First-principles data

Formula & System & Method & Remark & IR band intensity per simulation cell (sum over both field directions parallel to the surface) [km/mol] \\
\hline
α-cristobalite SiO$_{2}$(101) slab bearing 4.9 single silanols (≡Si-OH) per square nanometer of surface & band of the bend of OH bonded to Si (mixed with the bend of CH bonded to two C and Hf; one mode per cell) at the reacting site after the step O-Hf(C5H5)2Cl* + H2O → O-Hf(C5H5)2(OH)* + HCl (earlier: HfCp2Cl2 binds at O-H and loses Cl as HCl), cell area 1.6 nm² & DFT-PBEsol & not checked against measurements; another conformer than in r2SCAN+rVV10; the product may have lower forms; rough, from few k-points & 62 \\